ordered Sn0.375Ge0.375Si0.25 [P3m1, #156] by r²SCAN (remark: doubtful: it includes the strain energy of another functional's geometry) → E_f 0.16 eV per atom
Pb3C2Ge [Cmc2_1, #36] by PW91 (remark: doubtful: it includes the strain energy of another functional's geometry) → E_f 1.14 eV per atom
Ag2TaNbO6 [C2/c] by MACE-MPA-0 (machine-learned potential) → E_f -2.05 eV per atom
LiAsF6 [R-3] by SevenNet-l3i5 (machine-learned potential) → E_f -2.42 eV per atom
Fe2PdNiB2 [Fmm2] by PET-OMat-S (machine-learned potential) → E_f -0.12 eV per atom
HfTaN [Pmn2_1, #31], Pmn21 order with 42% unlike pairs by PBEsol → E_f -1.23 eV per atom
Cd3ZnS3Se [Imm2, #44] by r²SCAN → E_f -0.83 eV per atom
ordered Ga0.5Al0.5P [Cm, #8] by PET-MAD-S 1.6 (machine-learned potential) → E_f -0.62 eV per atom
MnPS3 [C2/m] by rev-vdW-DF2 → E_f -0.48 eV per atom
K2TiWO6 [Amm2, #38] by PBE (remark: doubtful: it includes the strain energy of another functional's geometry) → E_f -2.53 eV per atom
MnCo4Ni3 [P-4m2] by PBEsol → E_f 0.02 eV per atom
Sr2TiSnO6 [I4/m, #87] by SevenNet-l3i5+D3(BJ) (machine-learned potential) → E_f -2.79 eV per atom
Au2CuSn [P-6m2, #187] by PBEsol → E_f 0.04 eV per atom
Ba3Ti2SnO9 [P4/mmm, #123] by MACE-MPA-0 (machine-learned potential) → E_f -2.91 eV per atom
Ti3Ir3GeSi2 [P-62m, #189] by WC (remark: doubtful: it includes the strain energy of another functional's geometry) → E_f -0.88 eV per atom
β-Ge3N4 [P63/m], started as P63/m by revTPSS (remark: doubtful: it includes the strain energy of another functional's geometry) → E_f 0.00 eV per atom; vs expt.: Ge3N4 (phase not stated): formation enthalpy -65.3 kJ/mol (298 K)
Bi3Ge [Cm] by PBE → E_f 0.11 eV per atom
WS3 [Pm-3m] by rVV10 (remark: doubtful: it includes the strain energy of another functional's geometry) → E_f -0.10 eV per atom
Ba2LaCu3O6 [P4/mmm, #123] by PBE (remark: doubtful: it includes the strain energy of another functional's geometry) → E_f -1.94 eV per atom
SnSiSSe3 [P3m1, #156] by PBE+D3(BJ) → E_f -0.37 eV per atom
ZrHfCN [R3m, #160] by PBE (remark: doubtful: it includes the strain energy of another functional's geometry) → E_f -1.52 eV per atom
IrPtNi6Si8 [Pm] by r²SCAN (remark: doubtful: it includes the strain energy of another functional's geometry) → E_f -0.53 eV per atom
CdPbH3F3 [Pmmm, #47] by PBE (remark: doubtful: it includes the strain energy of another functional's geometry) → E_f -0.73 eV per atom
BaCaTiO4 [I4mm, #107] by r²SCAN → E_f -3.27 eV per atom